{"compound": "thermal ALD of ScSi on Sc/Si-terminated ScSi(010) (axes c < a < b) from ScCl3, then SiH3Cl", "system": "doses: 10 Pa for 2 s then 100 Pa for 10 s, with 5 s purges", "method": "a mean-field microkinetic model on optB88-vdW//rev-vdW-DF2 (worse than guessing on published processes)", "remark": "this model missed its lab check; the model has no silicide that is richer in Si; saturation is unsure, as dense layers rebuild the surface; no growth of ScSi; that may be false, as this functional puts deposition too far uphill", "net GPC (Sc, 200 °C) [atoms/nm²]": 0.00, "net GPC (Si, 200 °C) [atoms/nm²]": 0.00, "net GPC (Sc, 300 °C) [atoms/nm²]": 0.00, "net GPC (Si, 300 °C) [atoms/nm²]": 0.00, "net GPC (Sc, 400 °C) [atoms/nm²]": 0.00, "net GPC (Si, 400 °C) [atoms/nm²]": 0.00}